Simulation summary

Within r2SCAN on HSE06 geometries, Fe<sub>Si</sub> in Si (charge -1, spin 5/2, about Td symmetry, nucleus: Fe with 4 Si at 2.39 Å, part of the defect and with the most spin) (remark: transition-metal guests' couplings missed their lab check; the orbital term is left out, and may be large) is found to have an isotropic component of the ⁵⁷Fe A tensor of -1.22 MHz and an anisotropic ⁵⁷Fe hyperfine coupling constant b (A∥ = a + 2b) of 0.00 MHz.